Computed values

HSE06@PBE run on trigonal Ga3InS2Se2 (space group #156), neutral Se vacancy (V_Se) (site 1 of 2), cell size N_atoms = 32 finished: computed maximum gap around the Fermi energy = 0.666 eV, computed energy gap between occupied and unoccupied states = 0.666 eV
r2SCAN run on 2H-SiC (space group P63mc), Sb substituting for Si, under -0.75% of biaxial strain in the (0001) plane, 12.5% Sb finished: computed maximum gap around the Fermi energy = 2.007 eV, computed energy gap between occupied and unoccupied states = 0.000 eV; vs experiment: undoped SiC (2H, P63mc): band gap 3.3 eV
HSE06@PBE run on Rb2ClI (space group P4/mmm) finished: computed maximum gap around the Fermi energy = 4.396 eV, computed energy gap between occupied and unoccupied states = 4.396 eV
r2SCAN run on monoclinic As2Ga3P (space group #8), Cd dopant on a Ga site (Cd_Ga) (site 3 of 4), doped with 5.56% cadmium finished: computed maximum gap around the Fermi energy = 1.059 eV, computed energy gap between occupied and unoccupied states = 0.000 eV
HSEsol run on tetragonal HfO8TiZr2 (space group #121), vanadium dopant on a Hf site, substitution level 1/5 finished: computed maximum gap around the Fermi energy = 3.316 eV, computed energy gap between occupied and unoccupied states = 3.316 eV, total spin magnetic moment of the cell = 1 μ_B, max. atomic spin moment ms = 0.926 μ_B
SCAN run on trigonal Mo3S3Se5W (space group #156), As dopant on a Se site (As_Se) (site 3 of 5), doped with 20% arsenic finished: computed maximum gap around the Fermi energy = 0.476 eV, computed energy gap between occupied and unoccupied states = 0.000 eV
PBEsol run on orthorhombic S4SnSr2 (space group #40) finished: computed maximum gap around the Fermi energy = 2.455 eV, computed energy gap between occupied and unoccupied states = 2.455 eV
PBEsol run on orthorhombic AsIn3P2 (space group #44) finished: computed maximum gap around the Fermi energy = 0.218 eV, computed energy gap between occupied and unoccupied states = 0.218 eV
PBE0 run on monoclinic O7Si2Y2 (space group #11), Zr dopant on an Y site (Zr_Y), substitution level 1/8 finished: computed maximum gap around the Fermi energy = 4.859 eV, computed energy gap between occupied and unoccupied states = 2.855 eV, total spin magnetic moment of the cell = 1 μ_B, max. atomic spin moment ms = 0.441 μ_B
HSE06@PBE run on monoclinic Ge3N8Zr3 (space group #5), neutral Ge vacancy (V_Ge) (site 2 of 2), cell size N_atoms = 28 (remark: doubtful) finished: computed maximum gap around the Fermi energy = 1.404 eV
PBE run on In2Al3As4Sb (space group Cm), neutral Al vacancy (site 1 of 3), 30-atom cell (remark: doubtful: the moment doesn't fit the electron count, so bands are partly filled on this k-mesh) finished: computed maximum gap around the Fermi energy = 0.223 eV, computed energy gap between occupied and unoccupied states = 0.000 eV
TPSS run on cubic perovskite O3SrTi finished: computed maximum gap around the Fermi energy = 1.893 eV, computed energy gap between occupied and unoccupied states = 1.893 eV; vs experiment: band gap 3.2 eV (bulk)
HSE06@PBE run on monoclinic Ge2MgO5 (space group #7), N dopant on an O site (N_O) (site 2 of 10), substitution level 1/20 finished: computed maximum gap around the Fermi energy = 2.787 eV, computed energy gap between occupied and unoccupied states = 2.787 eV, total spin magnetic moment of the cell = 1 μ_B, max. atomic spin moment ms = 0.286 μ_B
HSEsol run on rhombohedral Al3InO6 (space group #146) finished: computed maximum gap around the Fermi energy = 5.145 eV, computed energy gap between occupied and unoccupied states = 5.145 eV
PBE run on Pb4SSe3 (space group P4/mmm) finished: computed maximum gap around the Fermi energy = 0.295 eV, computed energy gap between occupied and unoccupied states = 0.295 eV
PBEsol run on Sn2PtS4Se2, Sb substituting for Se in a sheet, 1 in 6 finished: computed maximum gap around the Fermi energy = 1.006 eV, computed energy gap between occupied and unoccupied states = 0.000 eV